Calculated properties

DFT (PBEsol) run on KCo2In9 (space group P6/mmm), point defect v_Co^{0}, 24-atom cell, from the pure elements (remark: doubtful: it includes the strain energy of another functional's geometry) finished: ΔE_f = 0.57 eV
HSE06@PBE run on SnGe2Te3 (space group Cm), (010) surface, 6.5 Å film finished: theoretical E_g = 0.84 eV
HSE06@PBE run on Na2Be2O3 (space group P21/c) finished: theoretical E_g = 6.23 eV
r2SCAN meta-GGA run on brookite (titanium dioxide), (010) facet, 9.3 Å film finished: VBM depth below vacuum = 8.29 eV; vs experiment: TiO2 (anatase, I41/amd): ionisation energy = 7.3 eV (valence band maximum relative to vacuum)